Computed values

Task: estimate the DFT (r2SCAN) result for the (110) surface of YTaIr2Sb2 [Pmn21] (12.0 Å film).
Answer: mean NN distance 2.619 Å, separation of the film's two opposite outermost atomic planes 11.29 Å and shortest nearest-neighbor distance 2.489 Å

Task: estimate the DFT (r2SCAN) result for the (11-20) surface of Sc2CuGa3 intermetallic [P3m1, #156] (4.2 Å film).
Answer: mean NN distance 2.594 Å, separation of the film's two opposite outermost atomic planes 2.465 Å and shortest nearest-neighbor distance 2.512 Å

Q: What does hybrid DFT (HSE06) give for the magnesium zirconate(11-20) surface [R-3, #148] (10.7 Å film)?
A: The mean NN distance is 2.009 Å, the separation of the film's two opposite outermost atomic planes is 9.927 Å and the shortest nearest-neighbor distance is 1.870 Å.

Q: What does DFT (r2SCAN) give for the (110) surface of Fe3Co3Ni intermetallic [I4mm, #107] (6.9 Å film)?
A: The mean NN distance is 2.459 Å, the separation of the film's two opposite outermost atomic planes is 5.325 Å and the shortest nearest-neighbor distance is 2.435 Å.